Computed values

Be2Mo2BN5 (R3m) by r2SCAN → cell volume per atom 8.2 Å³/atom
BaAuInO₄ (P-1, No. 2) by r2SCAN → cell volume per atom 16.8 Å³/atom
NbGe₆ (I222, No. 23) by r2SCAN → cell volume per atom 20.2 Å³/atom
CoGa₂VTe₆ (P3m1, No. 156) by r2SCAN+rVV10 → site magnetic moment (max.) 2.28 μB, saturation magnetisation μ_0M_s 0.00 T, modulus of the electron spin polarization P(E_F) 0.00 %, ferromagnetic stabilization energy relative to the lowest competing magnetic order -92 meV per magnetic atom
CsFeMoO₅ (P2₁, No. 4) by r2SCAN → G-modulus 6 GPa, elastic modulus 17 GPa
ZnMn₂SiS₅ (P2₁, No. 4) by r2SCAN+rVV10 → site magnetic moment (max.) 4.14 μB, saturation magnetisation μ_0M_s 0.00 T, ferromagnetic stabilization energy relative to the lowest competing magnetic order -82 meV per magnetic atom
cadmium osmate (Cd₂Os₂O₇) (Fd-3m, No. 227) by r2SCAN → mass density 8.99 g/cm3, formation energy with respect to competing phases -87 meV per atom, cohesion energy 4.72 eV/atom
Y₂MnAl₃ (R-3m, No. 166), double counting: fixed, bands: pbesol, kelvin: 600 by PBEsol+DMFT at 600 K with a fixed double counting → magnetic-ion PDOS normalized to the total DOS at the poorer DMFT gap edge (0 when the gap is absent or determined by a wide band) 0.00 %, mean persistent Mn moment (DMFT) 3.24 μB
MnCo₈ (I4/mmm, No. 139) by r2SCAN → enthalpy of formation -0.01 eV/atom
AlGeSe (P63mc), (10-10) surface by r2SCAN+rVV10 → E_surf 0.85 J/m²
Cu2Se3 (P2/m) by r2SCAN+rVV10 → cell volume per atom 19.7 Å³/atom
FeSc4SbO10 (Pm) by r2SCAN+U → calculated bandgap 1.84 eV